Calculated properties

According to r2SCAN, In incorporated on the Sn sublattice neighboring N incorporated on the O sublattice in α-tin monoxide (charge -1, Cs symmetry, atom: the defect's N, with 3 Sn and 1 In as neighbours) has a single-atom (Einstein) wavenumber (stiffest axis, with all other atoms held) of 542 cm-1, a single-atom (Einstein) wavenumber (middle axis, with all other atoms held) of 523 cm-1 and a single-atom (Einstein) wavenumber (softest axis, with all other atoms held) of 426 cm-1.
According to RPBE at r2SCAN's lattice, S on C's site next to Sc on Si's site in 4H-SiC in P63mc (4H polytype, charge +1, C3v symmetry, atom: the defect's S, with 3 Si and 1 Sc as neighbours) has a single-atom (Einstein) wavenumber (stiffest axis, with all other atoms held) of 398 cm-1.